Simulation summary

Calculations on neutral C in an interstitial position (C_i) in Ni2Cu3Al3 (P-62m, No. 189) (supercell size: 24 atoms) with WC yield a density of states within about 0.4 eV of the Fermi energy of 0.356 states/eV per atom.